| crystal | case | functional | remark | result |
|---|---|---|---|---|
| (101)-oriented alpha-cristobalite SiO2 with 4.9 Q3 Si-OH surface sites per nm² | band of the Si-O stretch of OH bonded to Si (mixed with the motion of the slab's own bonds; the higher in wavenumber of 2 such; 2 modes per cell) at the reacting site after the step O-H* + HfCl4 → O-HfCl3* + HCl, 1.6 nm² surface cell | rev-vdW-DF2 | the product may have lower forms | mean length of the stretching bonds 1.629 Å |
| β-Si3N4(0001) with 6.0 NH2/nm² and 6.0 NH/nm² | band of the antisymmetric N-H stretch of NH2 bonded to Mo (mixed with the antisymmetric N-H stretch of weakly hydrogen-bonded NH2 bonded to Si; one mode per cell) at the reacting site after the step N-MoF5* + NH3 → N-MoF4(NH2)* + HF (earlier: MoF6 binds at N-H and loses F as HF; one surface proton had also moved), 1.5 nm² surface cell | r2SCAN+rVV10 | the product may have lower forms | mean length of the stretching bonds 1.011 Å; Cartesian force constant between the bond's two atoms (along the bond) 42.4 eV/Å² |